Q: What does r2SCAN on HSE06 geometries give for the point defect Pd_Ti in tetragonal SrTiO₃ (charge -2, spin 1, about Ci symmetry, nucleus: Pd with 6 O at 2.12 Å, part of the defect and with the most spin) (remark: transition-metal guests' couplings missed their lab check; some of the distortion may be the host's own; the orbital term is left out, and may be large)?
A: The Pd-105 anisotropic hf coupling b (A_parallel = a_iso + 2b) is -0.87 MHz.

Q: What does r2SCAN on HSE06 geometries give for the point defect Pd_Al in wurtzite AlN [P6₃mc, #186] (charge +2, spin 1/2, about Cs symmetry, nucleus: Pd with 4 N at 1.96 to 2.00 Å, part of the defect and with the most spin) (remark: transition-metal guests' couplings missed their lab check; the orbital term is left out, and may be large)?
A: The Pd-105 anisotropic hf coupling b (A_parallel = a_iso + 2b) is 26.3 MHz.